copper containing dissolved tantalum by r²SCAN → slope of the stacking-fault energy -0.376 mJ/m² per at.%, stacking-fault energy of the pure metal 51.1 mJ/m², volume added per dissolved atom 7.86 Å³